reaction Al(C2H5)3* → Al(C2H5)2* + C2H5* on Al-terminated θ-CuAl2(001) precovered with 1.1 iPr-amd per nm², 1.83 nm² cell, iPr-amd: N,N'-diisopropylacetamidinate; optB88-vdW//rev-vdW-DF2 (remark: the same calculation in rev-vdW-DF2 missed its lab check on clean surfaces' barriers; no saddle was found on the path); energy of the proposed path's top relative to the gas-phase reactant -1.28 eV
reaction AlH3(N(CH3)3)* → AlH2(N(CH3)3)* + H* on Al-terminated Al3Ta(110) precovered with 17.9 Ta per nm², 1.4 nm² cell; rev-vdW-DF2 (remark: this method missed its lab check on clean surfaces' barriers; no saddle, as the path falls straight to the products); energy of the proposed path's top relative to the gas-phase reactant -4.06 eV
dissociation step Ru(CO)₄(ad) → Ru(CO)₃(ad) + CO(ad) on Ru(0001) precovered with 3.9 × 10¹⁴ CO/cm², 1.02 nm² cell; rev-vdW-DF2 (remark: this method missed its lab check on clean surfaces' barriers; the barrier may be far too high, as the top wasn't joined to the reactant; no saddle, as the path falls straight to the products); energy of the proposed path's top relative to the gas-phase reactant -3.75 eV
the reaction SiH2I2* → SiH2I* + I* on Ni/Si-terminated NiSi(111) precovered with 1.9 acac per nm², 1.54 nm² cell, acac: acetylacetonate; RPBE//rev-vdW-DF2 (remark: any barrier to entering the layer is left out; no saddle was found on the path); energy of the proposed path's top relative to the gas-phase reactant 0.74 eV
HCOOH* → COOH* + H* on acac-precovered Rh(211) (1.7 acac/nm²), 1.78 nm² cell, acac: acetylacetonate; optB88-vdW//rev-vdW-DF2 (remark: the same calculation in rev-vdW-DF2 missed its lab check on clean surfaces' barriers; any barrier to entering the layer is left out; no saddle, as the path falls straight to the products); energy of the proposed path's top relative to the gas-phase reactant -0.71 eV
elementary step SiH₂Cl₂* → SiHCl₂* + H* on NbSi₂(101̄2) (Si termination) with CH₃ pre-adsorbed at 7.8 per nm², 1.53 nm² cell; RPBE//rev-vdW-DF2 (remark: the surface itself rearranges; the layer rearranges into a higher form than its reference, and a lower one may exist; may include a further rebuilding of the surface; the barrier may be far too high, as the top wasn't joined to the reactant; any barrier to entering the layer is left out; no saddle, as the path falls straight to the products); energy of the proposed path's top relative to the gas-phase reactant 1.96 eV
reaction TiBr4* → TiBr3* + Br* on Al-terminated γ-TiAl(110) precovered with 3.7 CH3CH(CH2)CH3 per nm², 1.37 nm² cell; rev-vdW-DF2 (remark: this method missed its lab check on clean surfaces' barriers; the surface itself rearranges; the layer rearranges into a higher form than its reference, and a lower one may exist; may include a further rebuilding of the surface; getting through the layer probably has a higher barrier; no saddle, as the path falls straight to the products); energy of the proposed path's top relative to the gas-phase reactant -0.40 eV
the reaction Co(CO)3(NO)* → Co(CO)2(NO)* + CO* on Co/Si-terminated CoSi(100) precovered with 4.3 I per nm², 1.17 nm² cell; RPBE//rev-vdW-DF2 (remark: the barrier may be far too high, as the top wasn't joined to the reactant; any barrier to entering the layer is left out; no saddle, as the path falls straight to the products); energy of the proposed path's top relative to the gas-phase reactant 1.48 eV